Cs4NaLiCo2F12 [R3m] was studied in DFT-PBEsol (remark: doubtful: the cell and its end members may not have kept one structure), where its alloy formation enthalpy from the R-3m parent compounds Cs2NaCoF6 and Cs2LiCoF6 equals 0.525 meV/atom.